Calculated properties

SrGe [Pnma]
functional: r2SCAN
theoretical density: 4.65 g/cm³
decomposition energy ΔEd (compound minus competing phases): 13 meV/atom
E_coh per atom: 3.54 eV atom⁻¹
density of states at the Fermi level: 0.23 per eV per atom

LiV3O6 [R-3]
functional: r2SCAN
largest atomic magnetic moment: 1.23 μ_B
μ_0M_s: 0.49 T
magnitude of the spin polarisation P at the Fermi energy: 100 %
energy advantage of parallel spin alignment over the best alternative arrangement: 33.7 meV per magnetic atom

KAlTe2 [I4/mcm]
functional: HSEsol
net magnetic moment μ: 0.00 μB per atom

RbOH·H2O [Cm]
functional: r²SCAN+D3
V/N: 11.3 Å3/atom

Cr3OsH2 [P-6m2]
functional: PBE
V/N: 8.9 Å3/atom

Mn2SiSe4 [Pnma]
functional: r²SCAN+rVV10
net magnetic moment μ: 0.00 μB per atom

LiUNbO6 [P2_1/c]
functional: r2SCAN
theoretical density: 5.89 g/cm³
decomposition energy ΔEd (compound minus competing phases): -14 meV/atom
E_coh per atom: 6.40 eV atom⁻¹

Li4Y3Mg3Si4 [Immm]
functional: PBE
V/N: 19.9 Å3/atom

Si2H5Cl2 [P1]
functional: r²SCAN+D4
V/N: 17.6 Å3/atom

Sm2Zn6Sb7 [R-3m]
functional: r2SCAN
theoretical density: 6.18 g/cm³
decomposition energy ΔEd (compound minus competing phases): 19 meV/atom
density of states at the Fermi level: 0.16 per eV per atom

TiRhSn [F-43m]
functional: r2SCAN
largest atomic magnetic moment: 0.66 μ_B
μ_0M_s: 0.20 T
magnitude of the spin polarisation P at the Fermi energy: 84 %
energy advantage of parallel spin alignment over the best alternative arrangement: 32 meV per magnetic atom

SmNi2Ge2 [I4/mmm]
functional: PBE
remark: 4f moments left out
net magnetic moment μ: 0.00 μB per atom

BiF3 [P6_3/m]
functional: r2SCAN
net magnetic moment μ: 0.00 μB per atom

Y5Mg7Ga4Si2 [Pmm2]
functional: r2SCAN
V/N: 21.7 Å3/atom

CuZn2BS4 [I-42m]
functional: HSE06
calculated Eg (direct): 3.40 eV

Tl2BrCl [Amm2]
functional: r²SCAN+rVV10
theoretical density: 6.99 g/cm³
decomposition energy ΔEd (compound minus competing phases): 20 meV/atom
E_coh per atom: 2.94 eV atom⁻¹

YPb3 [Pm-3m]
functional: r2SCAN
formation energy per atom: -0.37 eV atom⁻¹
lab value: formation enthalpy -112.1 kJ/mol (direct isoperibol calorimetry)

V7O5 [I4/mmm]
functional: r2SCAN
theoretical density: 5.82 g/cm³
E_coh per atom: 5.74 eV atom⁻¹
density of states at the Fermi level: 0.43 per eV per atom

CoAlF6 [Cmm2]
functional: r²SCAN+U
theoretical density: 3.27 g/cm³
decomposition energy ΔEd (compound minus competing phases): 39 meV/atom

V12Cr [I4/m]
functional: PBE
formation energy per atom: -0.01 eV atom⁻¹

KNaIn2Te4 [I-4]
functional: r²SCAN+rVV10
net magnetic moment μ: 0.00 μB per atom

RbBiTi2O6 [Imm2]
functional: r²SCAN+rVV10
theoretical density: 6.31 g/cm³
E_coh per atom: 5.70 eV atom⁻¹

La4Ag6O4Se5 [I4/mmm]
functional: PBE
formation energy per atom: -1.68 eV atom⁻¹

Ti2TaVC4 [I4/mmm]
functional: r2SCAN
net magnetic moment μ: 0.00 μB per atom